| Crystal | Symmetry | Functional | Density [g/cm³] | Energy above competing phases [meV/atom] | States at Fermi level [per eV per atom] |
|---|---|---|---|---|---|
| Sm6Ni15As10 | P63/m | r2SCAN+rVV10 | 8.78 | 6 | 0.66 |